| crystal | system | functional | remark | Et − Ev (0/-2), a-HfO2 [eV] |
|---|---|---|---|---|
| interstitial-type O defect near the boundary of non-crystalline HfO2 on non-crystalline SiO2 | 1.0 Å into the amorphous HfO2 from interface 2, bonded to 2 Hf + 1 O at charge +2, bonded to 2 Hf + 1 Si at charge -2 | HISS | one site in one model; the defect moves or rebonds away from this site; not converged with the cell's size; the same calculation in HSE06 missed its lab check | 2.82 |